compound & system & functional & remark & result \\
\hline
near-interfacial V_In defect containing 3 added H atoms, a-HfO$_{2}$ on a-In$_{3}$GaZn$_{2}$O$_{8}$ & depth in a-In$_{3}$GaZn$_{2}$O$_{8}$ = 3.2 Å, relative to interface 1 & HSE06 & one site in one model; the glass itself may hold the carrier; this method missed its lab check & transition level above valence band of amorphous In3GaZn2O8 (+2/0) 0.62 eV \\
interstitial H near the a-Al$_{2}$O$_{3}$/a-In$_{3}$GaZn$_{2}$O$_{8}$ interface & 6.8 Å from interface 2 in a-In$_{3}$GaZn$_{2}$O$_{8}$, bonded to 1 O for q = +1 and to 1 In + 1 Zn for q = -1 & HSE06 & one site in one model; one charge is only metastable; this method missed its lab check & transition level above valence band of amorphous In3GaZn2O8 (+1/-1) 3.51 eV; transition level below conduction band of amorphous In3GaZn2O8 (+1/-1) -1.24 eV; transition level above valence band of amorphous Al2O3 (+1/-1) 3.97 eV; transition level below conduction band of amorphous Al2O3 (+1/-1) 1.47 eV \\